Relaxed structures from a DFT study of interstitial O near the interface of Al2O3 on cation-terminated In0.5Ga0.5As(001)

They can include metastable forms and reference structures, such as a clean host or a free molecule. Learned potentials proposed many of the starting structures, and made any amorphous part.

A periodic cell (Al58As48Ga28H2In28O99, charge +2), relaxed in HSE06:
263
Lattice="11.849 0 0 0 11.7451 0 0.4268 0.5867 31.418" pbc="T T T"
Ga 9.123 3.185 0.045
O 7.869 10.614 0.093
Ga 2.618 3.27 0.234
In 11.416 6.653 0.281
In 6.138 0.067 0.43
Ga 8.728 9.128 0.755
Ga 2.927 9.185 0.816
As 4.278 4.749 1.48
As 7.541 1.957 1.561
As 10.273 4.717 1.631
As 7.432 7.243 1.658
As 1.583 1.585 1.844
As 1.5 7.539 1.831
As 4.472 10.598 2.01
As 9.69 10.312 2.702
In 11.857 3.229 3.114
In 5.821 3.338 3.061
In 5.87 8.7 3.15
Ga 8.853 5.973 3.23
Ga 3.022 6.076 3.177
Ga 8.732 0.768 3.339
Ga 2.973 0.257 3.376
In 11.88 8.988 3.494
As 7.98 9.829 4.368
O 7.467 11.571 4.531
As 4.389 1.801 4.645
As 1.686 4.569 4.617
As 7.485 4.577 4.703
As 10.323 1.901 4.766
As 10.314 7.338 4.762
As 4.282 7.499 4.759
As 1.651 10.518 4.811
In 6.029 0.438 6.117
In 11.866 0.286 6.186
Ga 3.023 3.181 6.179
In 0.166 5.99 6.214
In 5.967 6.08 6.202
Ga 3.035 9.055 6.237
Ga 8.94 3.265 6.252
Ga 9.098 8.815 6.35
As 4.522 10.534 7.55
As 1.668 1.712 7.635
As 10.334 10.498 7.646
As 7.641 1.722 7.681
As 4.388 4.616 7.66
As 10.358 4.642 7.712
As 7.563 7.51 7.712
As 1.68 7.568 7.66
Ga 3.096 0.241 9.061
Ga 3.053 6.105 9.127
In 11.935 9.041 9.141
In 6.01 9.066 9.146
Ga 8.975 0.206 9.152
In 11.942 3.146 9.176
In 6.008 3.181 9.15
Ga 8.993 6.099 9.172
As 1.703 10.536 10.531
As 4.413 1.703 10.573
As 10.352 1.664 10.609
As 1.666 4.682 10.585
As 7.618 4.65 10.6
As 4.433 7.552 10.579
As 10.355 7.571 10.609
As 7.608 10.511 10.606
Ga 3.041 3.208 12.013
Ga 3.022 9.024 11.987
In 6.051 0.289 12.064
Ga 8.999 3.191 12.051
In 6.057 6.133 12.106
In 11.954 6.128 12.124
Ga 8.974 9.023 12.066
In 11.974 11.964 12.093
As 4.406 10.491 13.374
As 1.665 1.806 13.493
As 7.631 1.792 13.516
As 4.426 4.639 13.49
As 10.34 10.47 13.507
As 10.37 4.624 13.556
As 1.677 7.643 13.562
As 7.658 7.578 13.594
Ga 3.088 12.011 14.768
Ga 9.013 0.279 14.905
Ga 3.071 6.116 14.941
In 6.001 9.138 14.917
In 5.979 3.194 15.027
In 11.946 3.214 15.118
Ga 9.032 6.055 15.079
In 11.826 8.993 15.088
As 1.615 10.708 16.222
As 4.519 1.47 16.342
As 7.477 10.761 16.314
As 4.514 7.56 16.382
As 10.385 1.586 16.494
As 7.65 4.549 16.53
As 1.781 4.71 16.485
As 10.4 7.432 16.681
Ga 2.919 9.058 17.415
Ga 8.781 9.11 17.506
Ga 3.091 2.917 17.635
In 6.437 6.457 17.799
In 0.44 0.509 18.021
Ga 8.887 2.824 18.005
O 1.538 8.016 18.149
In 6.111 0.4 18.288
In 0.519 6.203 18.296
O 7.394 8.173 18.389
O 1.635 2.143 18.58
O 7.864 1.505 18.926
O 4.359 3.354 18.939
H 9.661 3.723 19.009
O 2.849 10.027 19.082
O 8.781 10.169 19.117
O 3.401 6.045 19.507
O 4.371 0.723 19.59
Al 1.379 8.996 19.587
O 5.764 10.281 19.659
O 0.756 4.652 19.752
Al 4.603 4.859 19.785
O 6.094 5.851 19.782
Al 7.25 9.316 19.752
O 11.536 9.366 19.836
O 11.675 11.791 19.936
Al 1.187 2.985 20.064
Al 10.222 10.663 20.124
Al 4.073 10.81 20.133
O 11.834 6.992 20.462
Al 4.414 2.271 20.567
Al 8.054 1.5 20.747
O 11.504 2.527 20.807
O 6.316 2.23 20.896
O 2.304 8.345 20.943
Al 3.138 6.84 20.987
O 9.613 0.515 21.112
O 2.638 2.961 21.078
Al 0.506 5.545 21.234
O 7.234 8.236 21.191
Al 6.24 6.738 21.344
Al 11.049 8.37 21.331
O 4.795 4.047 21.368
O 9.633 9.57 21.413
O 8.61 3.125 21.486
Al 11.461 0.871 21.614
O 3.23 10.649 21.783
Al 10.339 3.313 21.923
Al 6.754 3.718 21.892
O 7.39 11.963 21.927
O 2.166 5.69 21.985
O 4.595 6.958 21.972
O 4.349 1.226 22.159
O 11.011 4.934 22.218
O 6.98 5.467 22.34
O 1.286 0.951 22.369
Al 3.113 4.11 22.42
O 9.937 7.419 22.46
Al 8.537 8.582 22.488
O 0.379 9.079 22.519
Al 2.196 9.281 22.453
Al 6.029 1.131 22.594
Al 9.023 11.521 22.799
Al 2.913 12.138 22.791
O 10.905 11.478 23.028
O 11.054 2.351 23.236
O 6.568 2.735 23.347
Al 10.339 6.057 23.465
O 1.654 3.774 23.6
O 2.927 8.13 23.615
O 4.196 4.793 23.677
O 8.596 9.991 23.665
Al 1.082 2.09 23.765
Al 3.853 6.596 23.77
O 7.642 7.719 23.831
Al 11.85 10.256 23.802
O 8.878 1.195 23.951
Al 7.352 6.012 24.014
O 1.833 10.361 24.051
O 9.012 5.207 24.224
O 2.84 1.312 24.333
O 6.205 0.508 24.375
O 11.8 6.389 24.432
Al 7.374 1.817 24.585
Al 1.235 5.138 24.708
O 5.307 6.831 24.735
Al 10.361 1.704 24.871
Al 2.448 9.013 25.068
Al 8.222 8.971 25.09
O 12.135 1.49 25.22
Al 5.088 4.722 25.21
O 6.855 4.827 25.229
O 2.677 5.969 25.248
O 11.078 9.596 25.242
O 6.401 9.584 25.401
O 9.517 7.603 25.542
Al 8.586 4.171 25.683
Al 11.451 7.805 25.678
Al 3.743 1.511 25.839
O 10.274 3.379 25.767
Al 6.115 11.265 25.838
O 4.67 3.08 25.937
Al 5.438 8.192 25.871
O 7.867 2.552 26.065
O 1.297 8.345 26.193
O 3.774 8.809 26.191
O 9.801 0.527 26.265
O 1.07 4.352 26.301
O 4.623 11.866 26.542
O 8.645 9.725 26.701
Al 10.335 10.538 26.692
Al 0.781 1.102 26.824
O 4.582 5.403 26.89
Al 2.658 5.157 26.993
O 11.181 6.636 27.049
Al 9.42 6.69 27.038
O 2.442 1.537 27.086
Al 11.453 3.712 27.06
O 6.616 7.513 27.073
O 12.128 11.239 27.09
O 8.788 5.067 27.234
O 6.986 12.074 27.205
Al 8.503 1.288 27.324
Al 2.639 8.136 27.557
Al 4.907 3.712 27.685
O 11.605 2.127 27.875
O 1.96 6.496 27.982
Al 7.686 8.851 28.026
Al 5.639 6.36 28.085
O 3.157 3.863 28.183
O 10.864 9.503 28.233
Al 5.445 12.18 28.321
O 6.326 4.635 28.436
Al 12.146 6.27 28.434
O 4.206 7.611 28.367
O 4.96 2.154 28.452
O 8.902 2.675 28.52
O 8.913 7.49 28.464
O 6.146 9.726 28.498
Al 0.395 10.47 28.63
Al 3.139 2.026 28.686
Al 8.064 4.223 28.662
O 11.758 4.561 28.662
O 1.993 9.572 28.664
O 9.247 12.063 28.801
O 3.744 11.957 29.134
Al 10.511 1.502 29.177
Al 5.234 8.569 29.413
Al 10.037 8.508 29.456
O 8.484 9.51 29.55
O 6.179 7.09 29.73
O 11.471 7.232 29.696
Al 3.089 10.493 29.706
Al 8.058 11.171 29.728
O 1.768 2.213 29.834
O 11.746 11.827 29.763
O 6.527 12.082 29.819
Al 0.633 3.585 29.96
O 8.32 4.731 30.393
O 10.902 2.725 30.545
O 4.206 9.389 30.565
H 4.12 3.155 30.754
O 1.469 4.627 31.083
O 10.467 8.866 31.22
O 2.177 10.801 31.194
In 1.095 0.811 31.274
In 6.859 6.071 31.352

A periodic cell (Al58As48Ga28H2In28O99, charge +1, net moment 1 μB), relaxed in HSE06:
263
Lattice="11.849 0 0 0 11.7451 0 0.4268 0.5867 31.418" pbc="T T T"
Ga 9.096 3.133 0.054
Ga 2.665 3.404 0.239
In 11.457 6.465 0.218
O 8.055 10.55 0.24
In 6.208 11.734 0.525
Ga 8.872 8.992 0.844
Ga 2.947 9.132 0.833
As 4.352 4.797 1.525
As 7.561 1.896 1.642
As 10.229 4.677 1.672
As 1.552 7.409 1.749
As 1.708 1.73 1.828
As 7.399 7.347 1.81
As 10.538 11.404 1.826
As 4.425 10.606 2.017
O 10.234 9.645 2.06
In 11.876 3.224 3.147
In 5.813 3.284 3.097
Ga 3.081 6.099 3.217
Ga 8.844 0.587 3.335
Ga 8.829 5.998 3.273
In 11.86 8.829 3.308
In 5.961 8.96 3.338
Ga 2.973 0.336 3.374
As 1.664 4.64 4.649
As 7.628 10.549 4.619
As 4.412 1.769 4.732
As 7.441 4.596 4.722
As 10.206 7.478 4.748
As 1.519 10.528 4.662
As 10.275 1.922 4.788
As 4.291 7.599 4.764
In 6.01 0.239 6.148
In 11.829 0.302 6.16
Ga 3.002 3.208 6.179
In 5.933 6.137 6.204
In 11.914 6.084 6.18
Ga 2.914 9.102 6.183
Ga 8.929 9.085 6.169
Ga 8.865 3.267 6.264
As 1.617 1.741 7.621
As 1.606 7.608 7.649
As 7.535 7.641 7.63
As 10.282 10.546 7.634
As 4.348 10.556 7.599
As 7.545 1.72 7.67
As 4.35 4.664 7.658
As 10.283 4.693 7.682
Ga 2.999 0.282 9.088
Ga 8.924 0.258 9.127
In 5.956 3.209 9.134
In 11.877 3.192 9.132
Ga 2.995 6.143 9.107
Ga 8.928 6.189 9.112
In 5.923 9.092 9.11
In 11.864 9.082 9.122
As 4.359 1.737 10.574
As 10.301 1.71 10.596
As 1.612 4.706 10.566
As 7.572 4.706 10.562
As 4.375 7.577 10.578
As 10.298 7.606 10.601
As 7.547 10.537 10.573
As 1.62 10.563 10.551
In 6.006 0.313 12.043
Ga 2.989 3.237 12.005
Ga 8.951 3.24 12.023
Ga 2.967 9.052 11.981
Ga 8.91 9.058 12.045
In 11.904 0.259 12.093
In 6.007 6.156 12.089
In 11.902 6.154 12.102
As 4.365 10.514 13.367
As 1.62 1.828 13.494
As 7.59 1.821 13.496
As 4.381 4.66 13.488
As 10.28 10.496 13.505
As 10.33 4.649 13.551
As 7.614 7.598 13.585
As 1.632 7.657 13.557
Ga 3.049 0.286 14.763
Ga 8.966 0.31 14.9
Ga 3.031 6.133 14.94
In 5.962 9.158 14.904
In 5.939 3.209 15.015
In 11.909 3.238 15.113
Ga 8.994 6.078 15.073
In 11.781 9.012 15.071
As 1.583 10.714 16.218
As 4.496 1.475 16.34
As 7.447 10.769 16.316
As 4.489 7.572 16.376
As 10.353 1.606 16.495
As 7.617 4.555 16.526
As 1.756 4.715 16.495
As 10.378 7.441 16.678
Ga 2.895 9.066 17.407
Ga 8.758 9.113 17.499
Ga 3.078 2.919 17.641
In 6.406 6.461 17.799
In 0.414 0.518 18.01
Ga 8.857 2.835 18.011
O 1.531 8.011 18.156
In 6.099 0.398 18.286
In 0.502 6.202 18.312
O 7.376 8.171 18.389
O 1.625 2.136 18.587
O 7.852 1.502 18.937
O 4.354 3.338 18.949
H 9.622 3.736 19.022
O 2.845 10.025 19.085
O 8.775 10.158 19.12
O 3.4 6.023 19.515
O 4.374 0.709 19.604
Al 1.387 8.992 19.593
O 5.76 10.265 19.676
O 0.748 4.633 19.764
Al 4.606 4.84 19.795
O 6.094 5.835 19.786
Al 7.245 9.302 19.76
O 11.545 9.353 19.85
O 11.671 11.779 19.931
Al 1.186 2.969 20.076
Al 10.221 10.644 20.125
Al 4.074 10.795 20.141
O 11.828 6.968 20.465
Al 4.415 2.253 20.583
Al 8.049 1.484 20.759
O 11.508 2.506 20.831
O 6.315 2.219 20.916
O 2.312 8.324 20.944
Al 3.137 6.814 20.998
O 9.611 0.496 21.116
O 2.639 2.938 21.088
Al 0.497 5.523 21.247
O 7.236 8.214 21.195
Al 11.053 8.351 21.337
O 4.791 4.03 21.38
Al 6.243 6.715 21.352
O 9.633 9.544 21.407
O 8.613 3.102 21.51
Al 11.471 0.843 21.614
O 3.234 10.628 21.791
Al 6.762 3.698 21.918
O 7.392 11.95 21.945
Al 10.342 3.288 21.951
O 2.162 5.664 21.992
O 4.596 6.924 21.979
O 4.351 1.204 22.181
O 11.003 4.915 22.234
O 1.295 0.931 22.387
Al 3.117 4.088 22.429
O 6.976 5.449 22.359
O 9.944 7.4 22.465
Al 8.543 8.561 22.491
O 0.391 9.05 22.523
Al 2.208 9.253 22.459
Al 6.03 1.107 22.625
Al 9.034 11.504 22.805
Al 2.918 12.108 22.819
O 10.921 11.447 23.011
O 11.058 2.338 23.268
O 6.575 2.708 23.37
Al 10.325 6.04 23.484
O 1.664 3.748 23.607
O 2.942 8.102 23.617
O 4.21 4.754 23.697
O 8.612 9.975 23.662
Al 1.08 2.069 23.781
Al 3.875 6.566 23.793
O 7.661 7.707 23.837
Al 11.863 10.232 23.801
O 8.901 1.16 23.971
Al 7.309 6.011 24.047
O 1.847 10.332 24.054
O 8.997 5.203 24.251
O 6.221 0.482 24.407
O 2.85 1.267 24.369
O 11.805 6.369 24.427
Al 7.396 1.785 24.602
Al 1.241 5.121 24.708
O 5.356 6.832 24.708
Al 10.363 1.697 24.916
Al 2.459 8.979 25.073
Al 8.24 8.961 25.092
O 12.144 1.476 25.241
Al 5.098 4.618 25.222
O 6.849 4.79 25.241
O 2.687 5.953 25.235
O 11.086 9.577 25.236
O 6.426 9.572 25.408
O 9.532 7.596 25.542
Al 8.584 4.158 25.71
Al 11.457 7.784 25.678
O 10.286 3.373 25.796
Al 3.764 1.442 25.879
Al 5.465 8.177 25.868
Al 6.154 11.247 25.888
O 4.692 3.008 25.968
O 7.893 2.53 26.063
O 1.304 8.322 26.198
O 3.789 8.76 26.189
O 9.813 0.522 26.314
O 1.094 4.32 26.296
O 4.653 11.815 26.584
O 8.659 9.723 26.696
Al 10.352 10.523 26.693
Al 0.812 1.06 26.831
O 4.592 5.356 26.87
Al 2.689 5.111 26.984
O 11.184 6.589 27.027
Al 9.421 6.677 27.034
O 2.468 1.477 27.129
Al 11.485 3.671 27.073
O 6.623 7.496 27.076
O 12.16 11.19 27.057
O 8.757 5.074 27.248
O 7.023 12.065 27.255
Al 8.523 1.311 27.395
Al 2.667 8.097 27.56
Al 4.924 3.666 27.72
O 11.634 2.085 27.879
O 1.99 6.455 27.953
Al 7.687 8.876 28.032
Al 5.645 6.343 28.091
O 3.173 3.815 28.181
O 10.882 9.485 28.231
Al 12.176 6.219 28.392
O 8.914 7.494 28.449
O 4.221 7.563 28.383
Al 5.51 12.117 28.4
O 4.997 2.11 28.502
O 8.788 2.699 28.538
O 6.3 4.639 28.468
O 6.108 9.721 28.454
Al 0.449 10.416 28.597
Al 3.164 1.98 28.735
Al 8.036 4.249 28.7
O 11.793 4.519 28.659
O 2.042 9.537 28.658
O 9.326 12.099 28.891
Al 10.698 1.386 29.244
O 3.792 11.925 29.19
Al 10.054 8.466 29.441
Al 5.246 8.556 29.408
O 8.501 9.519 29.54
O 11.526 7.197 29.637
O 6.22 7.105 29.737
Al 3.104 10.467 29.738
O 11.882 11.776 29.723
O 1.791 2.199 29.889
Al 8.21 11.177 29.866
O 6.627 11.992 29.91
Al 0.666 3.578 29.993
O 8.326 4.765 30.432
O 10.935 2.703 30.55
O 4.227 9.357 30.575
H 4.129 3.336 30.688
O 1.472 4.707 31.062
O 10.441 8.67 31.191
O 2.195 10.759 31.225
In 1.126 0.772 31.385
In 6.91 6.166 31.41

A periodic cell (Al58As48Ga28H2In28O99), relaxed in HSE06:
263
Lattice="11.849 0 0 0 11.7451 0 0.4268 0.5867 31.418" pbc="T T T"
Ga 9.09 3.084 0.02
In 6.518 5.624 0.005
In 0.532 0.079 0.069
O 7.888 10.572 0.121
Ga 2.691 3.279 0.224
In 11.437 6.596 0.254
In 6.157 0.035 0.46
Ga 2.97 9.141 0.831
Ga 8.98 9.25 0.836
As 4.429 4.704 1.508
As 7.667 1.799 1.645
As 10.302 4.621 1.565
As 7.547 7.44 1.742
As 1.728 1.638 1.823
As 1.595 7.439 1.789
As 10.562 10.773 1.861
As 4.468 10.594 2.019
In 0.082 3.183 3.099
In 5.97 3.263 3.093
Ga 8.928 5.952 3.121
Ga 9.054 0.378 3.22
Ga 3.161 6.061 3.169
In 0.177 9.151 3.248
In 6.043 8.937 3.31
Ga 3.054 0.327 3.406
As 10.623 7.251 4.393
As 1.82 4.519 4.585
As 7.658 10.556 4.631
As 4.528 1.769 4.724
As 10.336 1.852 4.716
As 7.552 4.652 4.696
As 4.355 7.585 4.736
As 1.702 10.557 4.812
O 9.739 7.835 5.787
In 0.278 5.972 6.087
In 6.074 0.241 6.16
In 11.901 0.332 6.179
Ga 3.121 3.169 6.178
Ga 8.946 3.251 6.193
In 6.013 6.169 6.189
Ga 3.048 9.08 6.241
Ga 8.79 9.261 6.389
As 1.67 1.785 7.644
As 4.406 4.698 7.646
As 10.336 4.75 7.598
As 1.641 7.604 7.634
As 7.598 1.765 7.663
As 4.419 10.583 7.656
As 10.309 10.666 7.71
As 7.456 7.691 7.756
Ga 3.025 0.303 9.101
In 5.995 3.24 9.122
In 11.891 3.256 9.099
Ga 3.023 6.159 9.101
Ga 8.955 6.223 9.072
In 11.875 9.09 9.086
Ga 8.961 0.352 9.176
In 5.898 9.127 9.237
As 1.633 10.567 10.544
As 4.396 1.766 10.576
As 10.344 1.788 10.626
As 1.64 4.726 10.569
As 7.614 4.732 10.556
As 4.352 7.581 10.639
As 10.323 7.623 10.593
As 7.586 10.588 10.606
Ga 3.014 3.253 12.001
Ga 8.972 3.285 12.04
Ga 2.953 9.071 12.007
Ga 8.939 9.082 12.043
In 6.026 0.346 12.059
In 11.927 0.278 12.078
In 6.035 6.165 12.086
In 11.924 6.176 12.092
As 4.374 10.536 13.369
As 1.64 1.843 13.492
As 7.61 1.854 13.51
As 4.4 4.679 13.493
As 10.302 10.521 13.508
As 10.35 4.687 13.565
As 7.633 7.619 13.586
As 1.628 7.673 13.581
Ga 3.059 0.301 14.764
Ga 8.976 0.327 14.899
Ga 3.041 6.147 14.94
In 5.969 9.171 14.897
In 5.949 3.228 15.02
In 11.921 3.25 15.104
Ga 9.005 6.104 15.078
In 11.781 9.031 15.082
As 1.59 10.729 16.222
As 4.5 1.494 16.341
As 7.45 10.783 16.312
As 4.493 7.589 16.378
As 10.36 1.623 16.494
As 7.627 4.574 16.53
As 1.76 4.728 16.494
As 10.377 7.463 16.691
Ga 2.893 9.076 17.409
Ga 8.75 9.127 17.501
Ga 3.07 2.929 17.637
In 6.403 6.47 17.799
In 0.408 0.524 18.009
Ga 8.861 2.85 18.009
O 1.528 8.02 18.157
In 6.093 0.41 18.278
In 0.498 6.209 18.309
O 7.37 8.181 18.39
O 1.62 2.142 18.585
O 7.851 1.512 18.926
O 4.343 3.346 18.947
H 9.624 3.744 19.026
O 2.835 10.032 19.089
O 8.763 10.17 19.122
O 3.385 6.028 19.515
O 4.36 0.714 19.595
Al 1.378 9.001 19.593
O 5.748 10.27 19.677
O 0.737 4.636 19.762
Al 4.593 4.847 19.794
O 6.079 5.843 19.785
Al 7.234 9.311 19.761
O 11.533 9.354 19.848
O 11.664 11.779 19.928
Al 1.174 2.973 20.073
Al 10.213 10.646 20.124
Al 4.064 10.802 20.142
O 11.813 6.968 20.462
Al 4.403 2.259 20.573
Al 8.041 1.485 20.746
O 11.493 2.509 20.821
O 6.303 2.216 20.897
O 2.298 8.329 20.945
Al 3.122 6.818 20.998
O 9.602 0.495 21.107
O 2.626 2.942 21.085
Al 0.481 5.524 21.245
O 7.22 8.215 21.191
Al 11.039 8.349 21.333
O 4.781 4.03 21.375
Al 6.226 6.717 21.354
O 9.618 9.541 21.402
O 8.599 3.102 21.497
Al 11.455 0.846 21.613
O 3.221 10.63 21.792
Al 10.326 3.289 21.943
Al 6.742 3.693 21.907
O 7.379 11.939 21.916
O 2.146 5.667 21.989
O 4.579 6.928 21.979
O 4.339 1.203 22.165
O 10.986 4.915 22.23
O 6.961 5.443 22.349
O 1.279 0.931 22.375
Al 3.096 4.089 22.43
O 9.929 7.395 22.461
Al 8.527 8.553 22.484
O 0.375 9.046 22.518
Al 2.191 9.256 22.463
Al 6.019 1.096 22.602
Al 9.019 11.491 22.791
Al 2.904 12.118 22.806
O 10.905 11.435 23
O 11.04 2.329 23.253
O 6.561 2.696 23.351
Al 10.306 6.037 23.487
O 1.637 3.748 23.6
O 2.918 8.101 23.619
O 4.186 4.756 23.69
O 8.586 9.962 23.652
Al 1.064 2.065 23.775
Al 3.84 6.562 23.795
O 7.64 7.688 23.825
Al 11.841 10.222 23.8
O 8.886 1.151 23.944
Al 7.302 5.99 24.038
O 1.823 10.326 24.057
O 8.979 5.181 24.239
O 2.829 1.281 24.35
O 6.212 0.461 24.37
O 11.783 6.361 24.432
Al 7.381 1.769 24.578
Al 1.213 5.11 24.715
O 5.316 6.816 24.719
Al 10.34 1.687 24.907
Al 8.212 8.942 25.081
Al 2.432 8.972 25.08
O 12.121 1.456 25.222
Al 5.067 4.648 25.23
O 6.824 4.785 25.235
O 2.657 5.945 25.236
O 11.058 9.557 25.223
O 6.393 9.551 25.386
O 9.511 7.568 25.541
Al 8.562 4.144 25.71
Al 11.434 7.769 25.695
O 10.269 3.363 25.794
Al 3.733 1.461 25.87
Al 5.433 8.164 25.877
Al 6.126 11.232 25.854
O 7.875 2.517 26.032
O 4.651 3.029 25.956
O 1.278 8.312 26.202
O 3.76 8.753 26.195
O 9.786 0.506 26.284
O 1.065 4.306 26.297
O 4.624 11.817 26.535
O 8.631 9.704 26.672
Al 10.321 10.508 26.679
Al 0.783 1.043 26.818
O 4.549 5.36 26.883
Al 2.647 5.103 27
O 11.166 6.564 27.042
Al 9.403 6.656 27.043
O 12.136 11.173 27.043
O 2.433 1.478 27.109
Al 11.46 3.657 27.087
O 6.6 7.475 27.067
O 8.726 5.061 27.244
O 6.992 12.055 27.211
Al 8.493 1.304 27.375
Al 2.64 8.086 27.574
Al 4.871 3.668 27.722
O 11.597 2.056 27.862
O 1.952 6.449 27.967
Al 7.668 8.848 28.013
Al 5.617 6.338 28.106
O 3.122 3.806 28.191
O 10.861 9.449 28.187
Al 5.457 12.124 28.348
Al 12.142 6.2 28.431
O 4.199 7.561 28.386
O 6.099 9.706 28.424
O 4.94 2.102 28.462
O 8.713 2.689 28.515
O 6.258 4.633 28.467
O 8.893 7.475 28.452
Al 0.421 10.384 28.579
Al 3.114 1.946 28.741
Al 7.993 4.242 28.704
O 11.785 4.488 28.679
O 2.013 9.517 28.664
O 9.287 12.087 28.843
O 3.752 11.9 29.13
Al 10.689 1.325 29.232
Al 10.024 8.48 29.438
Al 5.234 8.561 29.401
O 8.485 9.526 29.483
O 6.207 7.109 29.732
O 11.481 7.193 29.66
Al 3.071 10.468 29.741
O 11.839 11.716 29.713
Al 8.107 11.175 29.775
O 6.547 12.031 29.833
O 1.749 2.106 29.902
Al 0.669 3.513 30.003
O 8.316 4.751 30.423
O 10.919 2.636 30.524
O 4.226 9.376 30.557
H 4.164 3.221 30.673
O 1.522 4.611 31.059
O 10.46 8.779 31.171
O 2.196 10.758 31.235
